DFT results

| Compound | Case | Theory | Remark | EV-referenced ε(+1/0) of bixbyite In2O3 [eV] |
|---|---|---|---|---|
| O vacancy near the interface of amorphous Al2O3 on the (001) surface of bixbyite In2O3 | 0.1 Å from interface 1 in a-Al2O3, coordinated by 2 Al and 2 In | TASK | one site in one model; a metastable level in HSE06; includes a wider rearrangement of the stack; not converged with the cell's size; the same calculation in HSE06 missed its lab check | 2.15 |